Within GGA-PBEsol, the band of the O-H stretch of hydrogen-bonded OH bonded to two Al (the 3rd highest in wavenumber of 3 such; one mode per cell) at the reacting site after the step O-H* + MoF6 → O-MoF5* + HF on OH-terminated α-Al₂O₃(0001) with 15.3 bridging OH nm⁻² (supercell cross-section 1.4 nm²) (remark: such values missed their lab check in r2SCAN+rVV10; the product may have lower forms) is found to have a harmonic wavenumber of 3464 cm-1.
SiI3CH3 adsorbed on Si-terminated tetragonal MoSi2(112) was studied in detailed balance with unit sticking on rev-vdW-DF2 (remark: this method missed its lab check on binding energies), where its log10 of the desorption rate constant in s⁻¹ (200 °C) equals 9.7, its log10 of the desorption rate constant in s⁻¹ (300 °C) equals 10.9 and its log10 of the desorption rate constant in s⁻¹ (400 °C) equals 11.8.
Within r2SCAN+rVV10//rev-vdW-DF2, the reaction chain-C6* → CCCCC* + C* on Co/Si-terminated CoSi(100) (chain-C6: a chain of bare carbon atoms) (remark: the same calculation in rev-vdW-DF2 missed its lab check; the barrier may be far too high, as the path may not begin at the reactant's lowest pose; the slab's lower magnetic state isn't used) is found to have an activation barrier from the adsorbed reactant of 1.44 eV.
The reaction O-H* + HfCp2Me2 → O-Hf(C5H5)2Me* + CH4 (HfCp2Me2 = bis(cyclopentadienyl)dimethylhafnium) at a full inhibitor layer of acetylacetone (enol) (bound by Hacac + OH* → C5H7O2* + H2O; 3.3 per nm²) on OH-terminated amorphous HfO₂ (6.7 OH nm⁻²) (1.19 nm² surface unit cell, gas-phase pressure of 10 Pa) was studied in transition-state theory on rev-vdW-DF2//r2SCAN+rVV10 (remark: not checked against measurements; a surface atom is drawn up, over an unknown barrier; an unconfirmed saddle; one patch of a glass that a learned potential made; with estimated vibrations), where its log10 of the rate constant of the reaction from the adsorbed state in s⁻¹ (250 °C) equals -9.4.
Within rev-vdW-DF2, cluster of 6 Sb atoms on freestanding single-layer MoS₂ with one S vacancy per 16 top-layer S sites (most stable cluster geometry obtained, surface reaction not included) (remark: the same calculation in r2SCAN+rVV10 missed its lab check; each separated part has a vacancy of its own) is found to have a binding energy per atom against isolated adatoms (positive if bound) of -0.56 eV, an energy to detach one atom as an isolated adatom of -0.38 eV, an energy to split into adsorbed clusters of 4 and 2 atoms of 0.83 eV and an energy to split into adsorbed clusters of 3 and 3 atoms of 1.42 eV.
Within r²SCAN, Pd on Ti's site at the I2 stacking fault on (0001) in Ti in P63/mmc (remark: not checked against measurements; this method probably overstates the magnetism) is found to have a segregation energy (on the site nearest the fault plane, negative if bound) of -0.181 eV and a segregation energy (on the lowest site near the fault, negative if bound) of -0.204 eV.
polar orthorhombic (Pca21) Hf0.5Zr0.5O2 with Si on 6.25% of the cation sites (stress-free, one quasi-random Hf15Zr15Si2O64 cell, single domain, axis 1 the long one and 3 along the polarization as counted from fluorite) was studied in r2SCAN+rVV10 (remark: not checked against measurements; uncertain, as one strain is very soft), where its piezoelectric constant d33 equals -3.2 pm/V, its piezoelectric constant d31 equals -6.1 pm/V, its piezoelectric constant d32 equals -1.2 pm/V, its piezoelectric constant d15 equals -14.8 pm/V and its piezoelectric constant d24 equals 9.2 pm/V.
the gas-phase abstraction Ir(EtCp)(cod) + OH → Ir(cyclo[C(CH2CH2)CHCHCHCH])(cod) + H2O (cod: 1,5-cyclooctadiene) was studied in PBE0-D3(BJ)//ωB97X-D3(BJ) (remark: the same calculation in ωB97M-V missed its lab check on transition metals' reaction enthalpies), where its reaction enthalpy at 298 K equals -69.2 kJ/mol.
an isolated system of one neutral chlorine atom and one neutral tellurium atom (lowest-lying electronic state obtained) was studied in scalar-relativistic r2SCAN, where its highest occupied orbital energy (1.2 Å apart) equals -3.56 eV, its highest occupied orbital energy (1.3 Å apart) equals -3.65 eV, its highest occupied orbital energy (1.4 Å apart) equals -3.79 eV, its highest occupied orbital energy (1.5 Å apart) equals -3.96 eV, its highest occupied orbital energy (1.6 Å apart) equals -4.15 eV and its highest occupied orbital energy (1.8 Å apart) equals -4.58 eV.
the [Ni(C₂H₄NO₂)(H₂O)₄]⁺ cation in water (octahedral, triplet, ligand bound by 1 O on N and 1 carbonyl O, protonated at amide N; ligand, in any protonation state: acetohydroxamate) was studied in ωB97M-V/SMD//B3LYP-D4 with no outer waters (remark: a structure keeps a stray imaginary mode), where its HOMO energy equals -8.526 eV, its LUMO energy (may be a diffuse state) equals 0.519 eV, its continuum solvation energy equals -294.8 kJ/mol and its dipole moment (about the center of mass) equals 2.14 D.
Within GGA-PBEsol, adsorbed N* on the (111) facet of cubic Cu in Fm3̄m, no. 225 (nitrogen coverage of one atom per 7.6 Å of step, on unreconstructed vicinal (332) with terraces of width 11.7 Å and close-packed B steps exposing triangular microfacets) (remark: not checked against measurements) is found to have a binding energy to the step (from its best terrace site to its best step site, positive if it gathers at steps) of 0.27 eV, a change in the step energy per length (on moving the N from the terrace to the step) of -35 meV/Å, a log10 of the ratio of its best step site's occupancy to its best terrace site's (dilute Boltzmann estimate at 25 °C) of 4.5, a log10 of the ratio of its best step site's occupancy to its best terrace site's (dilute Boltzmann estimate at 200 °C) of 2.8 and a log10 of the ratio of its best step site's occupancy to its best terrace site's (dilute Boltzmann estimate at 400 °C) of 2.0.
Within transition-state theory on r2SCAN+rVV10 (no better than guessing on published processes), the initial uptake of bis(acetylacetonato)dioxomolybdenum with no inhibitor on bare C54-TiSi2(001) versus amorphous Si3N4 with 4.3 NH2 and 4.3 NH per nm² (precursor partial pressure 10 Pa) (remark: this method missed its lab check on sticking probabilities; first steps on ideal surfaces, not a film's selectivity; one patch of a glass that a learned potential made; the slab has a lower form; this approach missed its lab check on selectivity; uptake on Si3N4 may be too low; uptake on TiSi2(001) may be too high) is found to have a log10 of the uptake rate on TiSi2(001) over that on Si3N4 (150 °C) of 1.2, a log10 of the uptake rate on TiSi2(001) over that on Si3N4 (250 °C) of 2.2 and a log10 of the uptake rate on TiSi2(001) over that on Si3N4 (350 °C) of 3.0.
The reaction RuO4 → RuO3* + O* on bare (0001) face of ruthenium (simulation cell cross-section 1.01 nm²) was studied in rev-vdW-DF2//r2SCAN+rVV10 (remark: not checked against measurements; its electronic state is in doubt; other bonds change too; the path was followed in a higher electronic state), where its reaction energy (from the separated reactants to the adsorbed products, with the surface annealed) equals -4.83 eV.
Interstitial gallium in monoclinic ZnGaInO₄ in P2/m, no. 10 (Ga and Zn ordered in rows, charge +2, spin 1/2, about Cs symmetry, nucleus: Ga with 5 O at 1.86 to 2.03 Å, 4.85 Å from the atom with the most spin) was studied in HSE (remark: this charge is never the stable one; the isotropic part lacks core polarization), where its principal ⁶⁹Ga hyperfine value (smallest in size) equals 43.4 MHz, its principal ⁶⁹Ga hyperfine value (middle in size) equals 43.6 MHz and its principal ⁶⁹Ga hyperfine value (largest in size) equals 46.7 MHz.
Within r²SCAN, the bismuth–vacancy pair (Bi_Ge–V_Ge) in Ge (spin state with total moment 2 μB for defect charge -1 and 1 μB for defect charge -2) (remark: the spin is unsure; depends on the cell's size; such values missed their lab check) is found to have an emission width at 0 K (electron capture at charge -1) of 0.03 eV and an emission width at 0 K (hole capture at charge -2) of 0.02 eV.
t-phase Hf₀.₅Zr₀.₅O₂ (P42/nmc) doped with 6.25% V (cation-site basis) and 3.12% N (anion-site basis) (unstressed, disorder represented by a single Hf₁₅Zr₁₅V₂O₆₂N₂ quasirandom cell) was studied in r2SCAN+rVV10 (remark: the cell is held, and may deform if free), where its mean Born effective charge of V equals 4.87 e, its mean Born effective charge of Hf equals 5.36 e, its mean Born effective charge of Zr equals 5.42 e, its mean Born effective charge of O equals -2.68 e and its mean Born effective charge of N equals -2.64 e.
gas-phase abstraction from AlH(CH₃)₂ by atomic chlorine to form AlH(CH₂)(CH₃) and HCl was studied in ωB97M-V//ωB97X-D3(BJ), where its Eckart tunneling factor at the highest transition state (100 °C) equals 1, its Eckart tunneling factor at the highest transition state (200 °C) equals 1, its Eckart tunneling factor at the highest transition state (300 °C) equals 1 and its Eckart tunneling factor at the highest transition state (400 °C) equals 1.
Hf(OtBu)4 adsorbed on bare Mo(110) (non-dissociative adsorption, θ = 0.65 nm⁻²) was studied in vdW-DF2, where its shortest bond from adsorbate Hf to surface Mo equals 2.88 Å.
an isolated system of one neutral germanium atom and one neutral krypton atom (lowest-lying state found, measured from the free-atom dissociation limit) was studied in scalar-relativistic Hartree-Fock (remark: not checked against measurements), where its interaction energy (0.6 Å apart) equals 1057.8 eV, its interaction energy (0.7 Å apart) equals 587.6 eV, its interaction energy (0.8 Å apart) equals 344.6 eV, its interaction energy (0.9 Å apart) equals 215.3 eV, its interaction energy (1 Å apart) equals 141.2 eV and its interaction energy (1.1 Å apart) equals 95.44 eV.
the reaction [Mn(NH₃)₄(H₂O)₂]²⁺ + NH₃ ⇌ [Mn(NH₃)₅(H₂O)]²⁺ + H₂O in aqueous solution was studied in PBE0-D3(BJ)/SMD//B3LYP-D4 with 12 explicit outer waters (remark: the same calculation in ωB97M-V/SMD missed its lab check; the method's mean absolute error on like measurements is 2.2 log units), where its log10 of the binding constant at 25 °C equals 0.8.
Within ωB97M-V//ωB97X-D3(BJ), gaseous AlMe (name: methylaluminium) is found to have a change in the cation's energy on relaxing from the neutral's geometry of -0.06 eV.
The reaction Si-F + H2 → Si-H + HF of one molecule with one Si-F bond in fluorosilicate glass (SiOF) with 7% F (modelled as Si36F8O68) (at one 1.59 Å bond picked for a low transition state, with the attacked Si bonded to F at 1.59, O at 1.60, O at 1.60 and O at 1.62 Å, and the leaving F to 1 Si, in the product) was studied in r2SCAN+rVV10 (remark: the glass is a bond-switching model), where its distance from the attacked Si to the molecule's attacking H equals 1.47 Å.
the gas-phase reaction As(NMe2)2 → As(NMe2) + NMe2 was studied in ωB97M-V//PBE0-D3(BJ) (remark: not checked against measurements; spin-contaminated; a ground state's spin is unsure), where its bond dissociation enthalpy at 298 K equals 229.9 kJ/mol, its Gibbs energy of reaction at 298 K and 1 bar equals 180 kJ/mol, its Gibbs energy of reaction at 500 K and 1 bar equals 145 kJ/mol and its Gibbs energy of reaction at 700 K and 1 bar equals 110 kJ/mol.
Within r2SCAN on HSE06 geometries, Al on Ga's site next to a vacancy of Ga in wurtzite GaN in P63mc (charge 0, spin 3/2, about Cs symmetry, nucleus: Ga with 4 N at 1.93 to 1.95 Å, 1.93 Å from the atom with the most spin, mean of 2 alike) is found to have a quadrupole coupling eQVzz/h of ⁶⁹Ga of -6.90 MHz and a net spin on the atom (in its Voronoi cell) of -0.004 electrons.
Ca adatom on free-standing graphene with a divacancy having 4 edge C atoms substituted by O was studied in r2SCAN+rVV10 (remark: this method missed its lab check), where its binding energy (at its deepest site, against the free atom, positive if bound) equals 3.06 eV, its energy relative to the free atom (at the transition state for passing through) equals -1.30 eV, its energy relative to bulk Ca (at its deepest site) equals -0.82 eV, its energy relative to bulk Ca (at the transition state for passing through) equals 0.94 eV, its energy relative to an adatom on the pristine sheet (at its deepest site) equals -1.86 eV and its energy relative to an adatom on the pristine sheet (at the transition state for passing through) equals -0.10 eV.
the gas-phase DI channel e⁻ + AsOI₂ → 2e⁻ + AsI₂⁺ + O was studied in B2GP-PLYP-D3(BJ)//ωB97X-D3(BJ) (remark: not checked against measurements), where its thermochemical threshold energy at 0 K equals 11.32 eV.
tetragonal Ag₂Lu in I4/mmm, no. 139 (at the r2SCAN equilibrium geometry) was studied in LAK + Boltzmann transport with a constant mean free path (remark: not checked against measurements), where its transverse orbital magnetoresistance Δρ/ρ (averaged over three axes, with field times mean free path at 100 T nm) equals 0.69 %, its transverse orbital magnetoresistance Δρ/ρ (averaged over three axes, with field times mean free path at 1000 T nm) equals 20 %, its longitudinal orbital magnetoresistance Δρ/ρ (averaged over three axes, with field times mean free path at 100 T nm) equals 0.26 % and its longitudinal orbital magnetoresistance Δρ/ρ (averaged over three axes, with field times mean free path at 1000 T nm) equals 11 %.
Within r²SCAN, densified glassy SiO₂ with a single Cu interstitial (q = +1, EF = Eg/2 above the VBM, average of the lowest-energy sites of all cells) (remark: not checked against measurements; the glass is a bond-switching model) is found to have a solution energy (against bulk Cu) of 1.96 eV and a solution energy (against a free Cu atom) of -1.94 eV.
Within PBEsol on HSE06 geometries, the boron-oxygen pair (B_Si–O_C) in 4H-SiC in P6₃mc, no. 186 (4H polytype, charge 0, spin 1/2, on the hexagonal site of C and the quasi-cubic site of Si, about Cs symmetry, nucleus: Si with 4 C at 1.88 to 1.90 Å, 2.64 Å from the atom with the most spin, mean of 2 alike) (remark: the isotropic part lacks core polarization) is found to have an isotropic ²⁹Si hyperfine coupling a of -38.3 MHz and an axial ²⁹Si hyperfine coupling b (A∥ = a + 2b) of -1.24 MHz.
A C atom (in C3H9Si; bonded to 3 H and Si; one of 3 alike) of the adsorbed product of the step O-H* + SiMe3(NMe2) → O-SiMe3* + HNMe2 on hydroxylated (1̄11) surface of monoclinic ZrO₂ with 4.5 bridging OH groups per nm² (coverage = 0.75/nm2) was studied in r2SCAN+rVV10 (remark: the product may have lower forms), where its shortest bond length C-H equals 1.09 Å, its longest bond length C-H equals 1.10 Å, its bond length C-Si equals 1.87 Å and its height above the adsorbate-free surface's top heavy atom equals 2.0 Å.
OH⁻ attack on cluster-modeled low-k organosilicate (Si(OSiH₃)₃-CH₃) in water with Si-C bond rupture (1 M etchant, 3 more waters treated explicitly, associative channel) was studied in r2SCAN-D4/SMD//B3LYP-D4 (remark: this method missed its lab check; B3LYP-D4 and ωB97M-V disagree, so the saddle may be misplaced), where its Gibbs energy barrier at 25 °C (largest rise from the reactants or any minimum reached first) equals 130.5 kJ/mol and its log10 of the Eyring rate per bond in s⁻¹ (25 °C, 1 mol/L of etchant) equals -10.1.
AlMe3 adsorbed on Si(100)-(2×1), with one Cl on each dimer atom (coverage 0.85 per nm², intact) was studied in rev-vdW-DF2//r2SCAN+rVV10 (remark: not checked against measurements; at best metastable, as a reacted form is lower in r2SCAN+rVV10), where its adsorption energy (against half a free Al2Me6 molecule) equals 0.10 eV.